* amorphous Si3N4 with 4.3 NH2 and 4.3 NH per nm², MoCl5 adsorbed on a full inhibitor layer of butylamine (bound by BuNH2 → C4H11N*; 1.7 per nm²), 1.16 nm² cell: r2SCAN+rVV10 (remark: one patch of a glass that a learned potential made; the slab has a lower form) closest Cl···H contact, Cl of the molecule to H of an inhibitor 2.17 angstrom, nearest-neighbour distance from the molecule's Mo to surface N 2.36 angstrom, height of the precursor Mo atom above the topmost heavy atom of the undisturbed layer -0.3 angstrom, net QTAIM (Bader) charge of the adsorbed species -0.95 e